First-principles data

With GFN1-xTB (tight binding), we obtain for WMo3S8 in Imm2 (+0.8% biaxial strain in the (010) plane) (remark: doubtful: it relaxed to a cell whose proportions differ from the given one's by over 8%) a calculated band gap of 0.89 eV.
With HSE06@PBE, we obtain for monoclinic TaNb2AsO10 in #6 (at 8 GPa) a calculated band gap of 1.98 eV.
Calculations on trigonal CdZn2S3 in #156 (biaxially strained by -2.4% in the (0001) plane) with GW (G₀W₀@PBEsol) yield a calculated band gap of 2.15 eV.
Calculations on monoclinic WMo3S5Se3 in #6 with PBE+rVV10L yield a calculated band gap of 0.73 eV.
Calculations on rutile NiF2 (biaxially strained by -0.8% in the (001) plane) with DFT (r2SCAN) (remark: doubtful) yield a calculated band gap of 3.01 eV. In the lab, unstrained NiF2 (P42/mnm) shows a band gap of 9.0 eV.
Calculations on AgCd2AlS4 in Pmn21 with HSE06@PBE yield a calculated band gap of 2.58 eV.
With DFT-PBE, we obtain for cubic NaTaO3 in #221 (biaxially strained by +2% in the (001) plane) a calculated band gap of 2.30 eV. Experiment gives unstrained NaTaO3 (perovskite) a band gap of 4.0 eV (approximate value).
With DFT-PBE, we obtain for Zn4InGaO7 in P63/mmc (+2.4% biaxial strain in the (0001) plane, other dimensions held) a calculated band gap of 0.88 eV. As measured, Zn4InGaO7 (amorphous) has an optical gap of 2.85 eV (298 K, nominal target composition, film Zn content differs, Tauc plot).
With HSEsol, we obtain for cubic perovskite SrTiO3 (uniaxially strained by +2% along [110], zero transverse strain) a calculated band gap of 3.16 eV. As measured, unstrained SrTiO3 (cubic perovskite, Pm-3m) has a band gap of 3.3 eV (indirect, approximate).
Calculations on 4H-SiC in #186 (initially P63mc, polymorph 2) with HSE06@PBE yield a calculated band gap of 3.19 eV. Experimentally, it has a band gap of 3.2 eV (4H, indirect).
Calculations on monoclinic Sn8C5Ge3 in #6 (at 10 GPa) with DFT-PBEsol yield a calculated band gap of 0.00 eV.
Calculations on HgZnTe2 in P3m1 (+0.5% uniaxial strain along [0001]) with SCAN (remark: doubtful: so small a gap may close between the k-points) yield a calculated band gap of 0.06 eV.
With HSE06@PBE, we obtain for SrLa2SnO6 in P21/c (at 3 GPa) a calculated band gap of 3.53 eV.
Calculations on CsTlSnF6 in P3m1 with HSE06@PBE yield a calculated band gap of 6.32 eV.
With hybrid DFT (HSE06), we obtain for tetragonal BaO in #129 a calculated band gap of 4.88 eV. In the lab, BaO (phase not stated) shows a band gap of 3.98 eV (2 K, direct, at X).
With revPBE, we obtain for simple cubic Bi in #221 a calculated band gap of 0.00 eV. In experiments on Bi (phase not stated), the band gap is 0.8 eV (monolayer, planar honeycomb bonded to SiC(0001), topologically nontrivial gap).
With PBE+D3, we obtain for tetragonal AgIn2S4 in #139 a calculated band gap of 0.00 eV.
With HSE06@PBE, we obtain for rhombohedral NaH6TeO6F in #146 (-0.8% [0001] uniaxial strain) a calculated band gap of 5.49 eV.
Calculations on AgCo2Al3 in P2/m with DFT-PBEsol yield a calculated band gap of 0.00 eV.
With HSE06@PBE, we obtain for cubic RbKPtI6 in #216 (+0.75% [111] uniaxial strain) a calculated band gap of 0.95 eV.
Calculations on ScGaAlN3 in P3m1 (+3.6% shear strain between [1-100] and [11-20]) with hybrid DFT (HSE06) yield a calculated band gap of 2.41 eV.
With hybrid DFT (HSE06), we obtain for SnSi3O8 in Pmm2 a calculated band gap of 5.00 eV.
Calculations on monoclinic BiSb3Se2Te4 in #8 (uniaxially strained by +2.25% along [010], zero transverse strain) with HSE06@PBE (remark: doubtful: the step to a band edge, which was taken from another method's bands, may not hold here) yield a calculated band gap of 0.00 eV.
With hybrid DFT (HSE06), we obtain for cubic Mg3CdO4 in #221 (biaxially strained by -1% in the (111) plane) a calculated band gap of 2.65 eV.